Simulation summary

compound  space group  system  method  remark  electron affinity [eV]
HfZrSeO₅  -  isolated sheet  HSEsol  doubtful  3.9
MgZnI4  P2/m  sheet, 1 layer  DFT (LDA)  -  4.5